First-principles data

Within optB86b-vdW on r2SCAN geometries, Mn on N's site in Ta4N3 (space group I4/mmm) (vacancy-ordered rock-salt structure, the lowest of the inequivalent sites) (remark: not checked against measurements) is found to have a solution energy (against bulk Mn and N2) of 6.35 eV. Ir on W's site in WC (space group P-6m2) (rich limits set by the pure elements or spontaneous vacancies, ignoring other compounds) was studied in r²SCAN (remark: not checked against measurements), where its solution energy (W-rich, Ir from bulk Ir) equals 1.90 eV and its solution energy (C-rich, Ir from bulk Ir) equals 1.44 eV. Within r²SCAN, Ga on Al's site in Ru2Al3 (space group I4/mmm) (the lowest of the inequivalent sites) (remark: not checked against measurements) is found to have a solution energy (against bulk Ga and bulk Al) of 0.62 eV. A germanium atom occupying a rhodium lattice site (Ge$_{Rh}$) in RhSi (space group Pnma) was studied in PBEsol on r2SCAN geometries (remark: not checked against measurements), where its solution energy (against bulk Ge and bulk Rh) equals 3.04 eV. Within r²SCAN, a rhenium atom occupying a silicon lattice site (Re$_{Si}$) in Ni$_{3}$Si (space group Pm$\bar{3}$m) (Δμ$_{i}$ ≤ 0 and vacancy E$_{f}$ ≥ 0 as the only bounds on the rich limits, no limits from other compounds) (remark: not checked against measurements) is found to have a solution energy (Ni-rich, Re from bulk Re) of 0.64 eV and a solution energy (Si-rich, Re from bulk Re) of 2.38 eV. An indium atom occupying a silicon lattice site (In$_{Si}$) in TiSi$_{2}$ (space group Cmcm) (most stable of the symmetry-inequivalent sites, chemical-potential limits from the pure elements or the onset of spontaneous vacancies, other compounds neglected) was studied in r²SCAN (remark: not checked against measurements), where its solution energy (Ti-rich, In from bulk In) equals 0.51 eV and its solution energy (Si-rich, In from bulk In) equals 1.22 eV. A cadmium atom occupying a silicon lattice site (Cd$_{Si}$) in ZrSi$_{2}$ (space group Cmcm) (most stable of the symmetry-inequivalent sites, chemical-potential limits from the pure elements or the onset of spontaneous vacancies, other compounds neglected) was studied in PBEsol on r2SCAN geometries (remark: not checked against measurements), where its solution energy (Zr-rich, Cd from bulk Cd) equals -0.29 eV and its solution energy (Si-rich, Cd from bulk Cd) equals 0.85 eV. Within PBE0-D3(BJ) on r2SCAN+rVV10 geometries, one Cl2 molecule in vitreous TiSi$_{2}$O$_{6}$ (most stable site in a single supercell, center 2.7 Å from the nearest unperturbed host atom, shortest guest–host distance d(Cl–Ti) = 2.76 Å) (remark: not checked against measurements; a learned potential made the glass; bonds of the glass change; for the intact gas, which may also react with the glass; counted from a lower form of the glass) is found to have a solution energy (from the free gas, negative if bound) of 0.11 eV. Within RPBE on r2SCAN geometries, a rhenium atom occupying a silicon lattice site (Re$_{Si}$) in WSi$_{2}$ (space group I4/mmm) (Δμ$_{i}$ ≤ 0 and vacancy E$_{f}$ ≥ 0 as the only bounds on the rich limits, no limits from other compounds) (remark: not checked against measurements; may not be converged with the cell's size) is found to have a solution energy (W-rich, Re from bulk Re) of 3.32 eV and a solution energy (Si-rich, Re from bulk Re) of 3.77 eV. Within r²SCAN, W interstitial in a-Ti$_{37}$Al$_{27}$C$_{36}$ (initial guess: largest voids, structure relaxed, mean across sites) (remark: not checked against measurements; a learned potential made the glass; an estimate, as the glass settled further at some sites) is found to have a solution energy (against bulk W) of 1.07 eV. A manganese interstitial defect (Mn$_{i}$) in IrSi (space group Pnma) was studied in optB86b-vdW on r2SCAN geometries (remark: not checked against measurements), where its solution energy (against bulk Mn) equals 1.36 eV. Rh interstitial in a-Ta$_{2}$O$_{5}$ (defect charge +2, E$_{F}$ at mid-gap, mean over cells (lowest-energy site in each)) was studied in r²SCAN (remark: not checked against measurements; a learned potential made the glass), where its solution energy (against bulk Rh) equals 1.21 eV and its solution energy (against a free Rh atom) equals -4.19 eV. A calcium atom occupying a titanium lattice site (Ca$_{Ti}$) in TiC (space group Fm$\bar{3}$m) was studied in optB86b-vdW on r2SCAN geometries (remark: not checked against measurements), where its solution energy (against bulk Ca and bulk Ti) equals 5.36 eV. Within r2SCAN+rVV10, one triplet O2 molecule in vitreous Zr$_{2}$Al$_{2}$O$_{7}$ (lowest-energy interstitial site of one cell, centre 2.23 Å from the nearest pristine host atom, shortest nonbonded contact O···O 2.29 Å) (remark: not checked against measurements; a learned potential made the glass; bonds of the glass change; the search can miss sites where the gas takes an electron or reacts) is found to have a solution energy (from the free gas, negative if bound) of 0.77 eV and a zero-point correction to the solution energy of 0.05 eV. A lanthanum atom occupying an aluminum lattice site (La$_{Al}$) in AuAl$_{2}$ (space group Fm$\bar{3}$m) (Δμ$_{i}$ ≤ 0 and vacancy E$_{f}$ ≥ 0 as the only bounds on the rich limits, no limits from other compounds) was studied in r²SCAN (remark: not checked against measurements), where its solution energy (Au-rich, La from bulk La) equals 1.09 eV and its solution energy (Al-rich, La from bulk La) equals 1.81 eV. Within PBE0-D3(BJ) on r2SCAN+rVV10 geometries, one HCl molecule in SiO$_{2}$ (amorphous, ordinary density, from bond switching) (most stable site in a single supercell, center 3.26 Å from the nearest unperturbed host atom, shortest guest–host distance d(H–O) = 2.01 Å) (remark: not checked against measurements; the glass is a bond-switching model) is found to have a solution energy (from the free gas, negative if bound) of -0.46 eV. An osmium atom occupying a niobium lattice site (Os$_{Nb}$) in Nb$_{2}$N (space group P$\bar{3}$1m) (Δμ$_{i}$ ≤ 0 and vacancy E$_{f}$ ≥ 0 as the only bounds on the rich limits, no limits from other compounds) was studied in RPBE on r2SCAN geometries (remark: not checked against measurements), where its solution energy (Nb-rich, Os from bulk Os) equals 2.56 eV and its solution energy (N-rich, Os from bulk Os) equals 1.34 eV. Cl bound to the N vacancy in MoN (space group Pnma) (Cl coordination: 6 Mo + 7 N, vacancy E$_{f}$ included, Cl ref.: HCl with H$_{2}$ evolved, N ref.: pure element) was studied in RPBE on rescaled r2SCAN geometries (remark: not checked against measurements; the defect's cell may have distorted, which slightly raises its energy), where its solution energy (without zero-point energy) equals 4.72 eV and its solution energy (with zero-point energy from r2SCAN) equals 4.75 eV. A silver atom occupying an aluminum lattice site (Ag$_{Al}$) in IrAl (space group Pm$\bar{3}$m) was studied in r²SCAN (remark: not checked against measurements; the ideal crystal is unstable in this method; may not be converged with the cell's size), where its solution energy (against bulk Ag and bulk Al) equals 2.67 eV. Interstitial Os in NbN (space group P-6m2) was studied in r²SCAN (remark: not checked against measurements), where its solution energy (against bulk Os) equals 11.92 eV. Within r²SCAN, a bismuth atom occupying a titanium lattice site (Bi$_{Ti}$) in TiSi (space group Pnma) (Δμ$_{i}$ ≤ 0 and vacancy E$_{f}$ ≥ 0 as the only bounds on the rich limits, no limits from other compounds) (remark: not checked against measurements) is found to have a solution energy (Ti-rich, Bi from bulk Bi) of 6.15 eV and a solution energy (Si-rich, Bi from bulk Bi) of 4.54 eV. Rh on N's site in ZrN (space group Fm-3m) was studied in PBEsol on r2SCAN geometries (remark: not checked against measurements), where its solution energy (against bulk Rh and N2) equals 6.01 eV. A gold interstitial defect (Au$_{i}$) in NbSi$_{2}$ (space group P6$_{2}$22) was studied in RPBE on r2SCAN geometries (remark: not checked against measurements), where its solution energy (against bulk Au) equals 4.01 eV. Within PBEsol on r2SCAN geometries, an iron interstitial defect (Fe$_{i}$) in W$_{2}$N (space group I4$_{1}$/amd) (remark: not checked against measurements; the host's order may not be its lowest; a lower, disordered structure isn't counted) is found to have a solution energy (against bulk Fe) of 3.69 eV. Within r²SCAN, I trapped at a vacancy of N in HfN (space group Fm-3m) (I next to 6 Hf and 12 N, including the vacancy's formation, I taken from HI with release of H2, removed N referred to the pure element) (remark: not checked against measurements; the small cell strains the trapped impurity, raising its energy) is found to have a solution energy (without zero-point energy) of 11.89 eV and a solution energy (with zero-point energy) of 11.93 eV. Rh interstitial in a-Y$_{2}$Si$_{2}$O$_{7}$ (defect charge -1, E$_{F}$ at mid-gap, mean over cells (lowest-energy site in each)) was studied in DD-PBE0 on r2SCAN geometries (remark: not checked against measurements; a learned potential made the glass), where its solution energy (against a free Rh atom) equals -0.65 eV. Mo interstitial in a-MgAl$_{2}$O$_{4}$ (defect charge +1, E$_{F}$ at mid-gap, mean over cells (lowest-energy site in each)) was studied in DD-PBE0 on r2SCAN geometries (remark: not checked against measurements; a learned potential made the glass), where its solution energy (against a free Mo atom) equals -1.92 eV. Within RPBE on r2SCAN geometries, a rhenium atom occupying a tantalum lattice site (Re$_{Ta}$) in TaN (space group P$\bar{6}$2m) (most stable of the symmetry-inequivalent sites) (remark: not checked against measurements; may not be converged with the cell's size) is found to have a solution energy (against bulk Re and bulk Ta) of 3.09 eV. An iridium interstitial defect (Ir$_{i}$) in NiSi$_{2}$ (space group Fm$\bar{3}$m) was studied in RPBE on r2SCAN geometries (remark: not checked against measurements; it pushes an atom of Ni off its site), where its solution energy (against bulk Ir) equals 0.10 eV. Within RPBE on r2SCAN geometries, Sn on C's site in ZrC (space group Fm-3m) (rich limits set by the pure elements or spontaneous vacancies, ignoring other compounds) (remark: not checked against measurements) is found to have a solution energy (Zr-rich, Sn from bulk Sn) of 4.76 eV and a solution energy (C-rich, Sn from bulk Sn) of 5.64 eV. Within RPBE on r2SCAN geometries, an iridium atom occupying a molybdenum lattice site (Ir$_{Mo}$) in MoC (space group P$\bar{6}$m2) (Δμ$_{i}$ ≤ 0 and vacancy E$_{f}$ ≥ 0 as the only bounds on the rich limits, no limits from other compounds) (remark: not checked against measurements) is found to have a solution energy (Mo-rich, Ir from bulk Ir) of 1.50 eV and a solution energy (C-rich, Ir from bulk Ir) of 1.13 eV. Within DD-PBE0 on r2SCAN geometries, Mo interstitial in a-Ta$_{3}$N$_{5}$ (defect charge +3, E$_{F}$ at mid-gap, mean over cells (lowest-energy site in each)) (remark: not checked against measurements; a learned potential made the glass; an electronic state is unsure) is found to have a solution energy (against a free Mo atom) of -7.75 eV.